First-principles data

InGa3Al2N6 (P3m1); PBE; hole effective mass (harmonic mean over directions) 0.621 m_e
As5 O9 Rb3 (P31m, No. 157); PBE (remark: doubtful); hole effective mass (harmonic mean over directions) 2.050 m_e
ilmenite-type MgSnO3 (R-3), -1% biaxial strain in the (0001) plane; PBEsol; hole effective mass (harmonic mean over directions) 1.727 m_e; energy difference ΔE with respect to the unstrained lattice 2.735 meV/atom; average in-plane normal stress (+ tensile, − compressive) -3.613 GPa
Zr2HfSiO8 (Cmmm); optB88-vdW; hole effective mass (harmonic mean over directions) 2.207 m_e
Hf1 O6 Pb2 Sn1 (I4mm, No. 107), at 2 GPa; AM05; hole effective mass (harmonic mean over directions) 0.635 m_e
ordered Sn0.75Ge0.25O2 (Immm, No. 71), +0.5% biaxial strain in the (100) plane; r2SCAN; hole effective mass (harmonic mean over directions) 1.416 m_e; energy difference ΔE with respect to the unstrained lattice 0.469 meV/atom; average in-plane normal stress (+ tensile, − compressive) 1.692 GPa
Mg1 O4 Sn1 Zn2 (P-42m, No. 111); PBE (remark: doubtful); hole effective mass (harmonic mean over directions) 1.636 m_e
Mg1 Na1 O4 V1 (Cmcm, No. 63); PBEsol; hole effective mass (harmonic mean over directions) 2.616 m_e
Al7Te10 (R32); LDA; hole effective mass (harmonic mean over directions) 2.510 m_e
I1 Mg1 Sc1 Se2 (I-4m2, No. 119); LDA; hole effective mass (harmonic mean over directions) 1.173 m_e
O6 Pb2 Sn1 Ti1 (P4mm, No. 99); WC; hole effective mass (harmonic mean over directions) 0.651 m_e
ordered Sn0.2Si0.8C (Imm2, No. 44), -1% biaxial strain in the (001) plane; PBEsol; hole effective mass (harmonic mean over directions) 0.576 m_e; energy difference ΔE with respect to the unstrained lattice 2.791 meV/atom; average in-plane normal stress (+ tensile, − compressive) -3.942 GPa
Ca1 Cd1 F1 P1 (P4/nmm, No. 129); GLLB-SC (remark: doubtful); hole effective mass (harmonic mean over directions) 0.535 m_e
O9 Pb3 Sn2 Zr1 (P-3m1, No. 164); r2SCAN+rVV10 (remark: doubtful); hole effective mass (harmonic mean over directions) 0.606 m_e
Al2 As1 In1 Sb2 (P3m1, No. 156), at 6 GPa; LDA; hole effective mass (harmonic mean over directions) 0.161 m_e
Sr3HfPb2O9 (Cmmm); mBJ (remark: doubtful); hole effective mass (harmonic mean over directions) 1.619 m_e
ordered Sn0.5Si0.5O2 (P2_1, No. 4); mBJ (remark: doubtful); hole effective mass (harmonic mean over directions) 5.615 m_e
ordered Sc0.75In0.25N (R-3m, No. 166); WC; hole effective mass (harmonic mean over directions) 0.396 m_e
C2 Ca1 Hg1 O6 (R-3, No. 148); r2SCAN; hole effective mass (harmonic mean over directions) 1.885 m_e
Al1 N6 Sc4 Y1 (C2/m, No. 12); PBE (remark: doubtful: the gap is so narrow that the bands may be inverted); hole effective mass (harmonic mean over directions) 0.388 m_e
CdAlGaS4 (I-4), -2% biaxial strain in the (110) plane; mBJ; hole effective mass (harmonic mean over directions) 0.704 m_e
rocksalt cesium hydride; PBEsol; hole effective mass (harmonic mean over directions) 0.623 m_e
F4 Ga1 Tl1 (I-4m2, No. 119); PBEsol; hole effective mass (harmonic mean over directions) 1.245 m_e; modulus of rigidity (Hill average) 9.61 GPa; VRH Young's modulus 25.43 GPa; elastic tensor component C11 49.60 GPa; elastic tensor component C12 16.10 GPa
ordered RbCl0.5Br0.5 (P4mm, No. 99); PBE; hole effective mass (harmonic mean over directions) 1.529 m_e